Simulation summary

With HSE06 on r2SCAN geometries, we obtain for a Ga atom (bonded to 4 O at 1.81 to 1.90 Å) (the lower in coupling of 2 such) in a-InGaZnO4 at a low density of 4.75 g/cm³ (defect-free, melt-quenched sample 6) (remark: such values missed their lab check; a learned potential made the glass) a quadrupole coupling C_Q of ⁷¹Ga of -13.5 MHz.